layered hexagonal (held flat) AlN with In on 50% of the cation sites, stress-free, one quasi-random Al24In24N48 cell by r2SCAN+rVV10 (remark: not checked against measurements) => relative energy (wurtzite phase = 0) 335.6 meV per formula unit
rutile TiO2 with 5 Sn for Ti in 8 formula units, one quasi-random cell, stress-free, space group Imm2, the ideal rutile cell's axes a ≤ b by PBEsol (remark: the same calculation in PBEsol on the r2SCAN+rVV10 structure missed its lab check) => optical dielectric constant along the a axis 5.17, b-axis optical permittivity 5.17, optical permittivity ε_∞ along c 6.01
Al(C2H5)3* + TiF4* -> Al(C2H5)3F* + TiF3* on γ-TiAl(110) with Al termination by rev-vdW-DF2 (remark: this method missed its lab check; only an estimate, as no saddle converged) => activation barrier from reactants adsorbed at infinite separation 0.84 eV
melt-quenched amorphous InGaZnO4 (quench rate 3 K/ps), Zn atom (bonded to 4 O; 3.33 Å from the defect) at an O vacancy (charge 0; the missing O was bonded to 3 Ga; nearest metals Ga at 1.7 Å, Ga at 1.9 Å, Ga at 2.4 Å, Ga at 2.8 Å and Zn at 3.3 Å) by HSE06 on r2SCAN geometries (remark: such values missed their lab check; a learned potential made the glass) => ⁶⁷Zn quadrupole coupling constant (C_Q) 17.3 MHz
monovacancy at the hcp-Ru(10-12) surface, lowest-energy termination, no surface reconstruction by r2SCAN (remark: not checked against measurements; uses lower magnetic states in which it wasn't relaxed) => formation energy referenced to the bulk 0.84 eV
silver cluster containing 2 atoms, supported on aluminum(111), unreacted with the surface by r2SCAN+rVV10 (remark: this method missed its lab check) => energy of the heaped or upright form less the flat-lying form 1.32 eV
2H-AlN, (O_{N} + V_{N}) complex, charge state -1, total spin 1/2, point group approx. Cs by DD-PBE0 on HSE06 geometries => total net spin on aluminum atoms 0.72 electrons, total net spin on nitrogen atoms 0.27 electrons, total net spin on oxygen atoms 0.01 electrons
amorphous indium gallium zinc oxide with an atomic ratio of In:Ga:Zn = 2:1:2, O atom (bonded to 2 In and 1 Ga at 1.82 to 2.13 Å), undefected host, quenched structure no. 4 by r2SCAN with semicore states (remark: such values missed their lab check; a learned potential made the glass) => ¹⁷O quadrupole coupling constant (C_Q) 5.04 MHz
fluorinated silica glass (SiOF) at 7 at.% F (simulated as Si36F8O68), reaction Si-O + NH3 → Si-NH2 + H-O of one molecule with one Si-O bond, one bond selected for low TS and product energies, r = 1.63 Å, CN(attacked Si) = 4 O, CN(leaving O) = 2 Si, angle at the leaving atom 123° by r2SCAN on r2SCAN+rVV10 geometries (remark: not checked against measurements; the glass is a bond-switching model; other bonds change too) => pre-reaction complex (PRC) formation energy from the free gas molecule and the empty glass host -0.23 eV
gas-phase ion-pair formation e⁻ + c-C4H7F → C4H6F⁺ (SMILES F[C]1CCC1) + H⁻ + e⁻, parent molecule: fluorocyclobutane by B2GP-PLYP-D3(BJ)//ωB97X-D3(BJ) (remark: not checked against measurements) => reaction threshold energy from thermochemistry at 0 K 10.68 eV
dissociative electron attachment to gas-phase TiH2F2 yielding F⁻ and TiH2F by B2GP-PLYP-D3(BJ)//ωB97X-D3(BJ) (remark: not checked against measurements) => reaction threshold energy from thermochemistry at 0 K 2.73 eV
cleavage of free LaOBr⁺ into LaBr and O with the charge retained on the O fragment by ωB97M-V//ωB97X-D3(BJ) (remark: not checked against measurements; a ground state's spin is unsure; spin-contaminated) => fragmentation energy at 0 K 12.53 eV
bare Ta(110), C atom (in CO; bonded to O, and to 3 Ta of the surface) of the adsorbed product of the step Ru(dmbd)(CO)3 → Ru(dmbd)(CO)2* + CO* (dmbd = 2,3-dimethylbutadiene), coverage 0.81 per nm² by r2SCAN+rVV10 (remark: the product may have lower forms) => r(C-O) 1.36 Å, smallest r(C–Ta) to a substrate atom 2.04 Å, length of the longest bond from carbon to surface tantalum 2.26 Å, height above the topmost non-hydrogen atom of the adsorbate-free surface 1.3 Å
acidic Si–O hydrolysis (cluster: Si(OH)F2-OSiH3, model for: SiO2, etchant: aq. H3O⁺), 3 additional explicit H₂O, etchant at 1 mol L⁻¹, associative reaction path by DLPNO-CCSD(T)/CBS//B3LYP-D4 plus ωB97M-V/SMD solvation (remark: this method missed its lab check; in ωB97M-V/SMD it lies below a neighboring minimum, so is no barrier from that side; probably too high, as the hydronium must stay beside the bond) => Gibbs free energy of TS3 (H transfer) relative to the separated reactants at 25 °C 78.0 kJ mol⁻¹
PH3 adsorbed on α-quartz SiO2(0001) with 9.7 geminal silanols per nm², coverage 0.70 per nm², intact by HSE06-D3//r2SCAN+rVV10 (remark: the same calculation in r2SCAN+rVV10 missed its lab check) => E_slab+ads − E_slab − E_ads,free -0.26 eV
gaseous GaCl3(thf)⁻, doublet, in loosely held pieces, anion of: trichloro(tetrahydrofuran)gallium by ωB97X-D3(BJ) => net Hirshfeld charge on the Ga atom 0.17 e, Hirshfeld (stockholder) charge of each Cl atom -0.35 e, unpaired spin population on gallium from Hirshfeld analysis 0.69, Hirshfeld ρ_s per Cl atom 0.10